We ran DFT-r2SCAN on Mg6IrPd5 (Cmmm) and found that its unscreened plasma energy of free electrons is 5.56 eV, its least unscreened plasma energy over polarisations is 5.27 eV, its lowest plasmon is 14.94 eV, its plasmonic quality −ε1/ε2 at 633 nm is 0.63, its sunlight absorbed by an opaque piece is 31 % and its daylight through a 10 nm film is 32 %.
When Ti4CO (I41md) is calculated with DFT-r2SCAN, the shear modulus is 107 GPa, the Young's modulus is 271 GPa, the Poisson ratio is 0.27, the density is 4.82 g/cm³, the hydrostatic bulk modulus is 196 GPa and the universal anisotropy index is 1.5.
When TbCuSi (P6_3/mmc) is calculated with DFT-r2SCAN, the permittivity at 633 nm (ε1) is -7.3 and the permittivity at 633 nm (ε2) is 13.
We ran r2SCAN+rVV10 shifted to the HSE06 gap on Ba4ZrSe6 (R-3c) and found that its refractive index at long wavelengths is 2.50, its electronic permittivity is 6.25, its refractive index at 589 nm is 2.83, its birefringence at long wavelengths is 0.012, its birefringence at 589 nm is 0.024 and its onset of direct absorption at 1 per μm is 2.37 eV.
When GeSe (Pmmn) is calculated with DFT-r2SCAN, the electron mass within layers is 0.15 m_e, the electron density of states mass is 0.62 m_e, the effective density of conduction states at 300 K is 1.2e+19 per cm³, the distance to the next conduction band is 0.00 eV, the hole mass is 0.11 m_e and the hole mass within layers is 0.098 m_e.
We ran r2SCAN+rVV10 shifted to the HSE06 gap on C22H34Al2N2 (P-1) and found that its onset of direct absorption at 1 per μm is 3.64 eV, its calculated onset above band gap is 0.03 eV, its onset of direct absorption at 10 per μm is 4.41 eV, its direct absorption at 589 nm is 0.00 per μm and its efficiency of an ideal solar cell 0.5 μm thick by direct absorption is 0.7 %.
When Sc3ZnC (Pm-3m) is calculated with DFT-r2SCAN, the shear modulus is 74.2 GPa, the Young's modulus is 178 GPa, the Poisson ratio is 0.20, the density is 3.89 g/cm³, the hydrostatic bulk modulus is 99.7 GPa and the universal anisotropy index is 0.02.
When CeGa (Cmcm) is calculated with DFT-r2SCAN, the states at the Fermi level per eV per atom of its element (Ce 5d) is 0.80, the states at the Fermi level per eV per atom of its element (Ce 4f) is 0.86, the states at the Fermi level per eV per atom of its element (Ga 4s) is 0.015 and the states at the Fermi level per eV per atom of its element (Ga 4p) is 0.38.
We ran DFT-r2SCAN on InZr5S8 (C2/m) and found that its volume is 22 Å³/atom.
We ran r2SCAN+rVV10 on C19H12O2S (P-1) and found that its volume is 10 Å³/atom.
We ran r2SCAN+U on RbPb2CeCl8 (P2/m) and found that its mean electron effective mass is 25.00 m_e.
We ran DFT-r2SCAN on Ba8Pt2Ag3 (C2/m) and found that its net spin moment (with spin-orbit coupling) is 0.70 μB per formula unit.
We ran DFT-r2SCAN on Sr2CuF6 (Cmce) and found that its bulk modulus is 73 GPa.
When FeP3O9 (P-1) is calculated with DFT-HSE06, the calculated band gap is 3.4 eV.
When Ba3O2Br (P2_1/m) is calculated with r2SCAN+rVV10, the electrons per atom (filled shells, Ba 5p) is 5.8, the band centre from the Fermi level (filled shells, Ba 5p) is -13.96 eV, the electrons per atom (filled shells, O 2p) is 5.3, the band centre from the Fermi level (filled shells, O 2p) is -3.71 eV, the electrons per atom (filled shells, Br 4p) is 5.7 and the band centre from the Fermi level (filled shells, Br 4p) is -5.69 eV.
We ran DFT-r2SCAN on HfPdAl2 (P4/mmm) and found that its states at the Fermi level per eV per atom of its element (Hf 5d) is 0.53, its states at the Fermi level per eV per atom of its element (Pd 4d) is 0.13 and its states at the Fermi level per eV per atom of its element (Al 3p) is 0.17.